Simulation summary

cubic perovskite SrTiO<sub>3</sub>, Nb<sub>Ti</sub> defect | DD-RSH-CAM (remark: The perfect crystal gains by a distortion that a defect or a carrier set off in another calculation, so it is probably unstable at 0 K, and these numbers are for the undistorted form) | (+/0) CTL above the VBM 4.07 eV | (+/0) CTL below the CBM 0.20 eV